DFT results

r2SCAN on HSE06 geometries predicts that a pair made of an oxygen-on-nitrogen substitution and a sulfur-on-nitrogen substitution (O_N–S_N) in BN in F-43m, no. 216 (charge +1, spin 1/2, about Cs symmetry, nucleus: B with 4 N at 1.55 to 1.58 Å, 2.3 Å from the atom with the most spin, mean of 2 alike) (remark: this charge is never the stable one) has a ¹¹B quadrupolar coupling constant CQ of -0.37 MHz and a ∫(ρ↑ − ρ↓) dV over the atom's Voronoi cell of 0.022 electrons.